DFT results

r²SCAN gives V at the Cu/β-Si3N4 coincidence phase boundary, (111) plane of Cu against (0001) plane of β-Si3N4 (A = 0.50 nm² per solute, coincidence lattice of 9:1 surface meshes, azimuthal rotation 0°, Si3N4 strained by -0.3% and -0.3%) (remark: not checked against measurements; an idealized interface, with no sites tried inside the Si3N4; the fracture surfaces are metastable; the conductor would break within itself first; includes a transfer of charge that parted faces wouldn't have) a free-surface segregation energy from a substitutional site in bulk Cu (negative if bound) (solute on the Si3N4 fracture surface) of -1.61 eV.
HSE06 predicts that oxygen vacancy in amorphous indium–gallium–zinc oxide (In:Ga:Zn atomic ratio 2:1:3) (averaged over sites) (remark: a learned potential made the glass; not checked against measurements) has a lowest single-hop barrier (charge +2, the vacancy moves) of 0.55 eV.